Calculated properties

PBE run on PdTa2S6, tungsten-on-tantalum substitution (W_Ta) in a sheet, dopant: W, 16.7% finished: electronic DOS in a window of about ±0.4 eV centered on the Fermi energy = 0.169 states/eV per atom
PBEsol run on MoSi3C4 [P3m1], B substituting for C (site 4 of 4), 1 in 16 finished: unit-cell parameter a = 3.109 Å, lattice constant c = 10.57 Å, mean distance between the dopant and its 4 nearest neighbours = 1.929 Å, change in average atomic volume = 1.278 %
PBE0@PBE run on triclinic magnesium pyroborate, nitrogen-on-oxygen substitution (N_O) (site 1 of 5), dopant: N, 5% finished: theoretical gap between the highest occupied and lowest unoccupied levels = 3.925 eV, net spin magnetisation per cell = 1 μ_B, maximum spin magnetic moment on a single atom = 0.291 μ_B
PBEsol run on hcp Pd [P63/mmc] finished: unit-cell parameter a = 2.719 Å, lattice constant c = 4.558 Å
HSE06+D3(BJ) run on ordered Mg0.5Zn0.5Al2O4 [F-43m] (remark: doubtful: it includes the strain energy of another functional's geometry) finished: mixing enthalpy with respect to Fd-3m ZnAl2O4 and Fd-3m MgAl2O4 = -1.222 meV/atom
PW91 run on (100) CoIrSi2 surface [P2_1], 13.7-Å-thick slab finished: work function Φ = 4.62 eV
PBEsol+D3 run on SnZnNa2O4 [C2/m] (remark: doubtful: it includes the strain energy of another functional's geometry) finished: formation energy per atom = -1.82 eV per atom
HSE06 run on GaCoNa2O4 [C2/m] finished: theoretical band gap = 4.25 eV
r²SCAN run on (001) FeCo surface [Imma], 7.9-Å-thick slab (remark: doubtful: it includes the strain energy of another functional's geometry) finished: specific surface energy = 2.55 J/m^2
LDA (VWN) run on orthorhombic PtSi [Pnma], In substituting for Si, 25% In finished: electronic DOS in a window of about ±0.4 eV centered on the Fermi energy = 0.229 states/eV per atom
PET-OMat-S (machine-learned potential) run on MoB2 [P63/mmc], neutral Mo vacancy, 48-atom cell, B-rich finished: defect formation energy = 1.89 eV
revTPSS run on (11-20) SnSi5 surface [P3m1], 8.0-Å-thick slab passivated with hydrogen finished: theoretical smallest direct gap = 1.190 eV
BLYP run on Nb3B4 [Immm], chromium-on-niobium substitution (Cr_Nb) (12-fold site), 16.7% Cr doping, -2% biaxial strain in the (001) plane finished: electronic DOS in a window of about ±0.4 eV centered on the Fermi energy = 0.364 states/eV per atom, spin polarisation in the vicinity of the Fermi level = 5.81 %, net spin magnetisation per cell = 0.999 μ_B, maximum spin magnetic moment on a single atom = 1.027 μ_B
PBE+D3(BJ) run on HfSnSe4 [P2/m], sheet, 1 layer finished: work function Φ = 5.77 eV
PBEsol run on ordered GaSe0.625S0.375, isolated sheet (remark: doubtful) finished: E_vac − E_VBM = 5.99 eV
r²SCAN run on PtGe2 (platinum digermanide) [Pnnm], +1% biaxial strain in the (100) plane finished: electronic DOS in a window of about ±0.4 eV centered on the Fermi energy = 0.378 states/eV per atom
HSE06@PBE run on MgTa2O6 (magnesium tantalate) [Pmn2_1], nitrogen-on-oxygen substitution (N_O) (site 4 of 4), sublattice concentration 1/24 finished: theoretical gap between the highest occupied and lowest unoccupied levels = 2.045 eV, net spin magnetisation per cell = 1 μ_B, maximum spin magnetic moment on a single atom = 0.256 μ_B
PBE run on Zr3TiN2 [Amm2], Hf substituting for Zr (site 2 of 2), 1 in 12 finished: unit-cell parameter a = 3.240 Å, cell length b = 7.665 Å, lattice constant c = 7.349 Å, mean distance between the dopant and its 3 nearest neighbours = 2.239 Å, change in average atomic volume = -0.250 %
PBEsol run on zinc-blende GaP [F-43m], (110) surface, 11.7 Å film finished: electron affinity = 4.28 eV; vs lab value: electron affinity 3.45 eV (single crystal, (110) face, cleaved surface, approximate preliminary value, photoemission)
r2SCAN+D3(BJ) run on 2H-molybdenum diselenide [P6_3/mmc], rhenium-on-molybdenum substitution (Re_Mo), sublattice concentration 1/8 finished: unit-cell parameter a = 3.303 Å, lattice constant c = 12.94 Å, mean distance between the dopant and its 6 nearest neighbours = 2.509 Å, change in average atomic volume = -0.430 %
HSE06 run on ScGeSbTe3Se [Pm] (remark: doubtful: the step to a band edge, which was taken from another method's bands, may not hold here) finished: theoretical band gap = 0.31 eV
PBEsol run on ZrSiC2 [R3m] finished: theoretical largest gap near EF = 0.597 eV, theoretical gap between the highest occupied and lowest unoccupied levels = 0.597 eV
PBE run on PtNiGe2 [P21/c], (010) surface, 14.8 Å film (remark: doubtful: it includes the strain energy of another functional's geometry) finished: specific surface energy = 1.09 J/m^2
PBEsol run on Sn2Ni3Sb2 [C2/m] (remark: doubtful: it includes the strain energy of another functional's geometry) finished: formation energy per atom = -0.25 eV per atom
r2SCAN+D3(BJ) run on PdNb2O3S3 [Cm], neutral O vacancy (site 2 of 3), 27-atom cell finished: electronic DOS in a window of about ±0.4 eV centered on the Fermi energy = 0.138 states/eV per atom
PBEsol run on Sn4As3 [R-3m], phosphorus-on-arsenic substitution (P_As) (site 2 of 2), dopant: P, 16.7% finished: electronic DOS in a window of about ±0.4 eV centered on the Fermi energy = 0.336 states/eV per atom
PBE run on InAuCuSb [P3m1], (11-20) surface, 6.5 Å film finished: average distance from each atom to its closest neighbor = 2.658 Å, film thickness (nucleus to nucleus) = 4.500 Å, minimum distance between any two atoms = 2.589 Å
PBE run on Al3In3PAs5 [P3m1], germanium-on-aluminum substitution (Ge_Al) (site 2 of 3), sublattice concentration 1/9 (remark: doubtful) finished: ΔE_sub = 1.39 eV
PBE run on (10-10) PdCo surface [R-3m], 4.6-Å-thick slab (remark: doubtful: it includes the strain energy of another functional's geometry) finished: specific surface energy = 1.85 J/m^2
PBE run on (110) Ni2FeMn surface [P4mm], 5.2-Å-thick slab finished: magnetic moment per atom = 1.95 μB/atom
MEAM (force field) run on (110) body-centered cubic lithium surface, 12.1-Å-thick slab finished: specific surface energy = 0.38 J/m^2
optB88-vdW run on Pb4SnS5 [I4/mmm], Bi substituting for Pb (site 2 of 2), 25% Bi finished: theoretical gap between the highest occupied and lowest unoccupied levels = 0.000 eV